First-principles data

crystal, method, specific interfacial energy [J/m^2]
PdPb2/InP(001) Schottky contact, r²SCAN, 0.62
NiGe/InP(001) Schottky contact, r²SCAN, 0.96
BeAu/Ge(001) Schottky contact, r²SCAN, 0.81
YAg on 4H-SiC(0001), r²SCAN, 1.62